First-principles data

compound  space group  case  theory  remark  result
Al$_{2}$PtCo  P4/mmm, tetragonal  -  r²SCAN+SOC  -  density of states within about 0.4 eV of the Fermi level 0.360 states/eV per atom
InAu$_{2}$Zr$_{3}$  P4/mmm, tetragonal  -  r2SCAN  -  density of states within about 0.4 eV of the Fermi level 0.859 states/eV per atom
Pt$_{2}$Hf$_{2}$Sc  P4/mbm, tetragonal  substitutional Ti on the Sc site ($\mathrm{Ti_{Sc}}$), 1 of 6 replaced  r2SCAN  -  density of states within about 0.4 eV of the Fermi level 0.886 states/eV per atom
ScCaSe$_{2}$  P4/nmm, tetragonal  neutral C interstitial ($\mathrm{C_{i}}$), supercell of 32 atoms  HSE06  -  density of states within about 0.4 eV of the Fermi level 0.232 states/eV per atom
Al$_{8}$LaMg$_{3}$  P3, trigonal  -  LDA+SOC  -  density of states within about 0.4 eV of the Fermi level 0.435 states/eV per atom
FeN2  Pnnm  O substituting for N, 1 in 16  PBEsol  -  density of states within about 0.4 eV of the Fermi level 0.764 states/eV per atom
AlPd$_{3}$  P4/mbm, tetragonal  neutral Al-on-Pd antisite ($\mathrm{Al_{Pd}}$) (12-fold site), supercell of 32 atoms  r²SCAN+SOC  -  density of states within about 0.4 eV of the Fermi level 0.380 states/eV per atom
In$_{8}$AuPd$_{6}$  R$\bar{3}$, rhombohedral  neutral Au-on-Pd antisite ($\mathrm{Au_{Pd}}$), supercell of 30 atoms  WC  -  density of states within about 0.4 eV of the Fermi level 0.337 states/eV per atom
Sc$_{6}$SbAs$_{3}$S$_{2}$  P$\bar{1}$, triclinic  neutral As vacancy ($\mathrm{V_{As}}$) (site 1 of 2), supercell of 36 atoms  HSE06  -  density of states within about 0.4 eV of the Fermi level 0.312 states/eV per atom
In$_{5}$RhYb  P4/mmm, tetragonal  substitutional Ca on the Yb site ($\mathrm{Ca_{Yb}}$), 1 of 4 replaced  HSE06  doubtful  density of states within about 0.4 eV of the Fermi level 0.333 states/eV per atom
Ni$_{5}$Co$_{6}$Ir  Cmmm, orthorhombic  -  PBEsol  -  density of states within about 0.4 eV of the Fermi level 1.235 states/eV per atom; spin polarisation near the Fermi level -48.96 %; largest spin moment on one atom 1.691 μB
CuRh$_{5}$Sc$_{2}$B$_{2}$  P4/mbm, tetragonal  neutral Cu-on-Rh antisite ($\mathrm{Cu_{Rh}}$) (4-fold site), supercell of 40 atoms  PBEsol  -  density of states within about 0.4 eV of the Fermi level 0.470 states/eV per atom
Rh14CuAl  P4/mmm  neutral Rh vacancy (site 1 of 5), 32-atom cell  HSE12s  -  density of states within about 0.4 eV of the Fermi level 0.839 states/eV per atom
AgIr$_{3}$Sc$_{4}$  R$\bar{3}$m, rhombohedral  neutral Ag-on-Ir antisite ($\mathrm{Ag_{Ir}}$) (14-fold site), supercell of 32 atoms  LDA  -  density of states within about 0.4 eV of the Fermi level 0.502 states/eV per atom
Hf4BC3  Pm-3m  neutral Hf interstitial, 32-atom cell  rSCAN  -  density of states within about 0.4 eV of the Fermi level 0.152 states/eV per atom
SnSi$_{3}$C$_{2}$Ge$_{2}$  P3m1, trigonal  substitutional Bi on the Si site ($\mathrm{Bi_{Si}}$) (next to 3 C and 1 Ge), 1 of 12 replaced  r²SCAN+SOC  -  density of states within about 0.4 eV of the Fermi level 0.103 states/eV per atom
Mg2Co4As3P  Amm2  -  PBEsol  -  density of states within about 0.4 eV of the Fermi level 0.578 states/eV per atom; spin polarisation near the Fermi level -0.10 %; shear modulus (Hill average) 37.60 GPa; Young's modulus (Hill average) 102.7 GPa; highest zone-centre vibration of the computed cell 407.1 cm⁻¹; largest spin moment on one atom 0.470 μB
Pd$_{9}$NbHf$_{2}$  P4/mmm, tetragonal  substitutional Mo on the Hf site ($\mathrm{Mo_{Hf}}$), 1 of 4 replaced  r²SCAN+rVV10  -  density of states within about 0.4 eV of the Fermi level 0.446 states/eV per atom; spin polarisation near the Fermi level 47.09 %; net spin moment of the cell 4.655 μB; largest spin moment on one atom 2.558 μB
ordered Ge$_{0.0625}$Si$_{0.9375}$  R3, rhombohedral  -  HSE06  doubtful  density of states within about 0.4 eV of the Fermi level 0.046 states/eV per atom
MoTi$_{3}$Si$_{4}$  Cmc2$_{1}$, orthorhombic  -  PBEsol  -  density of states within about 0.4 eV of the Fermi level 0.589 states/eV per atom
Al$_{2}$CuTa  P4/mmm, tetragonal  neutral Al-on-Cu antisite ($\mathrm{Al_{Cu}}$), supercell of 32 atoms  r2SCAN  -  density of states within about 0.4 eV of the Fermi level 0.273 states/eV per atom
VNiCo$_{4}$S$_{8}$  R3m, rhombohedral  -  r2SCAN  -  density of states within about 0.4 eV of the Fermi level 0.238 states/eV per atom; spin polarisation near the Fermi level 0.11 %; largest spin moment on one atom 2.126 μB
UAsSb  P4/nmm, tetragonal  neutral U vacancy ($\mathrm{V_{U}}$), supercell of 24 atoms  PBEsol+SOC  -  density of states within about 0.4 eV of the Fermi level 1.487 states/eV per atom; largest spin moment on one atom 1.349 μB; largest orbital moment on one atom, in size 2.101 μB
Ni$_{3}$Fe$_{5}$Mn$_{2}$  P2/m, monoclinic  neutral Ni-on-Mn antisite ($\mathrm{Ni_{Mn}}$), supercell of 40 atoms  r2SCAN  -  density of states within about 0.4 eV of the Fermi level 0.650 states/eV per atom; spin polarisation near the Fermi level -54.56 %; net spin moment of the cell 91.4 μB; largest spin moment on one atom 3.551 μB
SnRu$_{2}$La$_{5}$  Fmmm, orthorhombic  substitutional Y on the La site ($\mathrm{Y_{La}}$) (4-fold site), 1 of 20 replaced  HSE12s  -  density of states within about 0.4 eV of the Fermi level 0.766 states/eV per atom
LaCoAl  Pbcm  Ir substituting for Co, 1 in 8  vdW-DF-C09  -  density of states within about 0.4 eV of the Fermi level 0.770 states/eV per atom
Co$_{8}$MoNb$_{3}$  P3m1, trigonal  -  HSE06  -  density of states within about 0.4 eV of the Fermi level 0.529 states/eV per atom; spin polarisation near the Fermi level -8.02 %; largest spin moment on one atom 2.171 μB
AlFe$_{3}$Y$_{2}$  P6$_{3}$/mmc, hexagonal  neutral Al vacancy ($\mathrm{V_{Al}}$), supercell of 36 atoms  PBEsol  -  density of states within about 0.4 eV of the Fermi level 1.039 states/eV per atom; spin polarisation near the Fermi level -34.42 %; net spin moment of the cell 25.02 μB; largest spin moment on one atom 1.770 μB
Mn2Co21B6  Fm-3m  Al substituting for B, 1 in 6  HISS  -  density of states within about 0.4 eV of the Fermi level 0.209 states/eV per atom; spin polarisation near the Fermi level -5.64 %; net spin moment of the cell 43.4 μB; largest spin moment on one atom 4.048 μB
Ga$_{4}$Zn$_{2}$Y$_{3}$  C2/m, monoclinic  substitutional Ta on the Y site ($\mathrm{Ta_{Y}}$) (site 2 of 2), 1 of 9 replaced  HSE06  -  density of states within about 0.4 eV of the Fermi level 0.363 states/eV per atom
Li2RhGa  F-43m  neutral Rh vacancy, 32-atom cell  LDA  -  density of states within about 0.4 eV of the Fermi level 0.333 states/eV per atom
Zr$_{5}$Ge$_{3}$O  P$\bar{3}$1m, trigonal  substitutional Pb on the Zr site ($\mathrm{Pb_{Zr}}$) (8-fold site), 1 of 30 replaced  SCAN  -  density of states within about 0.4 eV of the Fermi level 0.455 states/eV per atom